compound	system	method	remark	solute segregation energy to the energetically preferred site from a substitutional site in bulk WSi2 (negative if bound) [eV]
Ru substituting for W at the coincidence interface of tetragonal WSi2(110) with N-terminated TiN(111)	one solute atom per 0.71 nm², matched at 4:9 surface cells, rotated by 0.2°, TiN strained by 1.2% and 0.4%	PBEsol	not checked against measurements; an idealized interface, with no sites tried inside the TiN	-1.38